RbRhS₂ (space group R3m) | PET-OMAD-S (machine-learned potential) | lowest ω_opt(Γ) (< 0 if imaginary) 82.27 cm-1
TlSbSeTe (space group R3m) | HSE06 hybrid DFT | electron band mass 0.12 m_0
Fe₂Si (space group P-62m), 6 GPa | DFT (PBEsol) | relative volume variation -4.909 %
BaBiN₃ (space group Pm-3m) | HSE06 hybrid DFT | density of states within about 0.2 eV of the Fermi energy 0.883 states/eV per atom